Ru(CH2CHCHCH2)(CO)2 adsorbed on Ru(0001) by optB88-vdW//rev-vdW-DF2 (remark: the same calculation in rev-vdW-DF2 missed its lab check) -> formation energy (against Ru(s), CH4(g), H2O(g) and H2(g)) 5.30 eV